{"compound": "6-atom Ag cluster on TiN(111) terminated by a complete NH layer at the positions of the next N layer", "system": "lowest flat-lying form", "method": "r2SCAN+rVV10", "remark": "an idealized termination", "shortest Ag-Ag bond length in the cluster [Å]": 2.68, "d_min to surface H [Å]": 2.43, "Q_Bader of the cluster [e]": -0.08, "μ_spin(cluster), Hirshfeld [μB]": 0.0, "binding energy of the cluster to the surface, relative to the free cluster in the same frozen geometry (positive if bound) [eV]": 1.73}
{"compound": "a 5-atom Ag cluster on Cu(111)", "system": "lowest heaped or upright form", "method": "r2SCAN+rVV10", "shortest Ag-Ag bond length in the cluster [Å]": 2.76, "d_min to surface Cu [Å]": 2.56, "Q_Bader of the cluster [e]": -0.05, "μ_spin(cluster), Hirshfeld [μB]": 0.0, "binding energy of the cluster to the surface, relative to the free cluster in the same frozen geometry (positive if bound) [eV]": 7.78}
{"compound": "Ag_4 supported on hydroxylated α-Al2O3 (0001) with 15.3 bridging OH/nm²", "system": "lowest heaped or upright form", "method": "r2SCAN+rVV10", "shortest Ag-Ag bond length in the cluster [Å]": 2.57, "d_min to surface O [Å]": 2.21, "Q_Bader of the cluster [e]": 0.01, "μ_spin(cluster), Hirshfeld [μB]": 0.0, "binding energy of the cluster to the surface, relative to the free cluster in the same frozen geometry (positive if bound) [eV]": 1.66}
{"compound": "a 2-atom Ag cluster on Si(111), with one H on each top Si atom", "system": "lowest flat-lying form", "method": "r2SCAN+rVV10", "shortest Ag-Ag bond length in the cluster [Å]": 2.60, "d_min to surface H [Å]": 2.04, "Q_Bader of the cluster [e]": 0.07, "μ_spin(cluster), Hirshfeld [μB]": 0.0, "binding energy of the cluster to the surface, relative to the free cluster in the same frozen geometry (positive if bound) [eV]": 0.72}
{"compound": "a 6-atom Ag cluster on bare β-Mo2N(001)", "system": "lowest heaped or upright form", "method": "DFT (PBEsol)", "shortest Ag-Ag bond length in the cluster [Å]": 2.67, "d_min to surface N [Å]": 2.30, "Q_Bader of the cluster [e]": -0.93, "μ_spin(cluster), Hirshfeld [μB]": 0.0, "binding energy of the cluster to the surface, relative to the free cluster in the same frozen geometry (positive if bound) [eV]": 8.74}
{"compound": "a 3-atom Ag cluster on α-cristobalite SiO2(101) with 4.9 single silanols per nm²", "system": "lowest flat-lying form", "method": "r2SCAN+rVV10", "remark": "may include a change of the surface itself", "shortest Ag-Ag bond length in the cluster [Å]": 2.57, "d_min to surface O [Å]": 2.34, "Q_Bader of the cluster [e]": 0.08, "μ_spin(cluster), Hirshfeld [μB]": 0.7, "binding energy of the cluster to the surface, relative to the free cluster in the same frozen geometry (positive if bound) [eV]": 1.19}
{"compound": "supported Ag_4 cluster on bare GaN(10-10)", "system": "lowest flat-lying form", "method": "r2SCAN+rVV10", "shortest Ag-Ag bond length in the cluster [Å]": 2.62, "d_min to surface N [Å]": 2.25, "Q_Bader of the cluster [e]": 0.31, "μ_spin(cluster), Hirshfeld [μB]": 0.0, "binding energy of the cluster to the surface, relative to the free cluster in the same frozen geometry (positive if bound) [eV]": 4.53}
{"compound": "cluster of 4 Ag atoms on the clean Ta termination of θ-TaN(0001)", "system": "lowest flat-lying form", "method": "DFT (PBEsol)", "shortest Ag-Ag bond length in the cluster [Å]": 2.91, "d_min to surface Ta [Å]": 2.75, "Q_Bader of the cluster [e]": -1.45, "μ_spin(cluster), Hirshfeld [μB]": 0.0, "binding energy of the cluster to the surface, relative to the free cluster in the same frozen geometry (positive if bound) [eV]": 9.10}